Simulation summary

| formula | space group | system | functional | remark | result |
|---|---|---|---|---|---|
| MnFe2CoNi2 | P2/m | (001) slab, t_film = 18.3 Å | PET-OMat-S (machine-learned potential) | - | surface energy 1.89 J/m² |
| SnGeSeTe | R3m | - | PET-MAD-S 1.6 (machine-learned potential) | - | bulk modulus 27 GPa |
| ordered Hf0.5Zr0.5GeO4 | P2 | - | SevenNet-0 (machine-learned potential) | - | elastic Debye temperature 355.3 K |
| ordered Al0.6Ga0.4P | I-4m2 | - | PBE | - | volume 20.9 Å³ per atom |
| ordered ZrSe1.5S0.5 | - | 2D sheet | GFN1-xTB (tight binding) | doubtful: the cell and its end members may not have kept one structure | energy of mixing from ZrS2 and ZrSe2 as such sheets -15.42 meV/atom |
| AgBiAsI | R3m | (11-20) slab, t_film = 12.5 Å | r2SCAN | doubtful: the cells may differ in a second way, such as a distortion that only some of them made, so their differences needn't come from the stated change | calculated band gap 1.09 eV |
| NaSi2N3 | Cm | neutral vacant Na site, pure-element reservoirs, 36-atom supercell | LDA | doubtful: it includes the strain energy of another functional's geometry | defect formation energy 3.25 eV |
| Ag2NiSn | P4/nmm | neutral Ag-on-Sn antisite, 32-atom cell, from the pure elements | r2SCAN | doubtful | defect formation energy 0.45 eV |